Q: What does DFT-PBEsol give for the (110) face of sodium metagallate (NaGaO2) (space group I-42d) (5.5 Å slab)?
A: The electron affinity is 3.17 eV.